Calculated properties

N dangling bond (backed by two Si) near the interface of Si3N4 on GaN(1-100), 3.1 Å into the amorphous Si3N4 from interface 1, total charge 0, reaction: N• + H2 → N-H + H | HISS (remark: one path at one site in one model; not checked against measurements) | energy of the initial state with respect to the neutral dangling bond plus free H₂: 0.77 eV | transition-state energy, E_TS, with the bare neutral dangling bond and H₂ in the gas phase as the energy zero: 1.06 eV | final-state energy relative to the isolated neutral dangling bond and gas-phase H₂: 0.17 eV | reaction energy at infinite separation of reactants and products: -0.04 eV
C dangling bond (backed by three C) near the SiO₂/diamond(111) interface, 0.7 Å into the diamond from interface 1, total charge 0, reaction: C• + H2 → C-H + H | RPBE (remark: one path at one site in one model; not checked against measurements) | energy of the initial state with respect to the neutral dangling bond plus free H₂: 0.33 eV | transition-state energy, E_TS, with the bare neutral dangling bond and H₂ in the gas phase as the energy zero: 0.91 eV | reaction energy at infinite separation of reactants and products: 0.29 eV